Simulation summary

At the r²SCAN+rVV10 level, Cs2BaSrAsSb (#25) shows an energy relative to the composition-weighted average of Cs2Sr2AsSb and Cs2Ba2AsSb in their P4mm forms of 10.68 meV per atom.